Q: What does DFT-r2SCAN give for Al10C3N6 (R3m, no. 160)?
A: The theoretical Eg is 1.31 eV.

Q: What does DFT-r2SCAN give for ScGa3O6 (R3, no. 146)?
A: The calculated density is 5.73 g/cm^3, the decomposition energy (negative if stable) is 48 meV/atom and the crystal binding energy relative to isolated atoms is 5.44 eV atom⁻¹.

Q: What does r2SCAN+U give for Cu6HfO8 (Fm-3m)?
A: The calculated density is 5.90 g/cm^3 and the decomposition energy (negative if stable) is 65 meV/atom.

Task: estimate the r2SCAN+rVV10 result for a (114)-oriented surface of LiIr4Al3 (I4/mmm, no. 139).
Answer: E_surf 2.76 J m⁻²

Task: estimate the HSE06, with the vacuum from r2SCAN+rVV10 result for a (100)-oriented surface of LiAsTeO6 (P4_2nm, no. 102).
Answer: ionisation potential at the HSE06 level 9.65 eV and E_vac − E_CBM (HSE06, most stable face) 6.91 eV

Task: estimate the r2SCAN+U result for V3(PO4)2 (Pmna, no. 53).
Answer: formation energy per atom -2.43 eV atom⁻¹

Task: estimate the DFT-r2SCAN result for Fe10Ga3Sb4 (P6_3/m, no. 176).
Answer: formation energy per atom 0.02 eV atom⁻¹

Task: estimate the DFT-r2SCAN result for Y2O2(SO4) (C2/c).
Answer: V/N 11.8 Å^3/atom